Calculated properties

cubic As2Ca4S (space group Fd-3m)
functional: r2SCAN+rVV10
magnetic moment per atom: 0.00 μB per atom

cubic triplatinum tetroxide (Pt3O4) (space group Pm-3n)
functional: r²SCAN
magnetic moment per atom: 0.00 μB per atom